DFT results

Sn3Ge7 (R3m), biaxial ε∥ = +2.25%, (0001) plane by GFN1-xTB (tight binding) -> cell volume per atom 27.5 A^3/atom